| Crystal | Symmetry | System | Functional | Remark | Result |
|---|---|---|---|---|---|
| CH₃CH(CH₃)NH₂ on the Al/Cu-terminated (101) facet of the θ phase of CuAl₂ | - | - | r2SCAN+rVV10//rev-vdW-DF2 | the same calculation in rev-vdW-DF2 missed its lab check | adsorption energy (negative if bound) -1.36 eV; formation energy (against CH4(g), NH3(g) and H2(g)) 0.98 eV |
| Zn4SeS3 | P-43m | Cl on Se's site, an ordered alloy, with the pure elements as reservoirs | r2SCAN with HSE06 band edges | not checked against measurements | formation energy with Fermi level in mid gap -0.18 eV; most stable charge with Fermi level in mid gap 1 e |
| gas-phase ion-pair formation e⁻ + TeMePh → TePh⁻ + CH3⁺ + e⁻ | - | - | B2GP-PLYP-D3(BJ)//ωB97X-D3(BJ) | not checked against measurements | thermochemical threshold energy at 0 K 9.83 eV |
| Mn at the coincidence interface of Ir(111) with N-terminated TiN(111) | - | one solute atom per 1.02 nm², matched at 16:13 surface cells, rotated by 13.9°, TiN strained by 0.8% and 0.8% | DFT-PBEsol | the same calculation in r2SCAN missed its lab check; an idealized interface, with no sites tried inside the TiN | Rice-Wang change in the work of separation per solute atom (negative if embrittling) (solute on the TiN fracture surface) 0.65 eV |